Task: estimate the r2SCAN-L result for Ti3VRu4 (Im-3m) (remark: doubtful: it includes the strain energy of another functional's geometry).
Answer: ΔH_mix relative to VRu (Pm-3m) and TiRu (Pm-3m) 3.709 meV atom⁻¹